crystal; space group; case; theory; remark; net magnetic moment of the simulation cell (spin only) [μB]; largest atomic spin magnetic moment [μB]
Li2UMo2O10; P-1; F_O center (site 4 of 5), 5% F doping; r2SCAN; -; 1; 0.385
AgCuF6; P312; neutral F vacancy, 24-atom cell; r2SCAN; -; 1; 1.052
orthorhombic CaZrO3; Pnma; Ta substituting for Ca, 12.5% Ta; r2SCAN; -; 1; 0.363
Mg3Ga2Si3N8; P-4; Ni_Ga center (site 1 of 2), on 1 of 4 sublattice sites; PBEsol; -; 3; 1.573
Sc3GaO6; R-3; Cd_Sc center, on 1 of 12 sublattice sites; r2SCAN; -; 1; 0.266
rhombohedral beta-CuCNS; -; B_C center, on 1 of 13 sublattice sites; r2SCAN+rVV10; doubtful; 0.500; 0.093
SrCaCu2F8; I-4; Ga_Cu center (site 2 of 2), on 1 of 8 sublattice sites; r2SCAN; -; 6; 0.773
tetradymite-type Sb2SeTe2; -; W_Sb center, on 1 of 14 sublattice sites; SOGGA; doubtful: the moment doesn't fit the electron count, so bands are partly filled on this k-mesh; 2.751; 1.588
Ga3PAs2; P3m1; neutral P_Ga center (site 2 of 6), periodic cell with 36 atoms; PBEsol; doubtful; 0.120; 0.014
MnNiCl6; P-31m; neutral Cl_i center, periodic cell with 24 atoms; r2SCAN+rVV10; -; 16; 3.659
K2PtTe2; C2/m; Sb_Te center, on 1 of 14 sublattice sites; mBEEF; -; 1; 0.217
PtSeTe; C2/m; vanadium on the Pt site (next to 6 Se), on 1 of 12 sublattice sites; HSE12s; -; 1.994; 1.965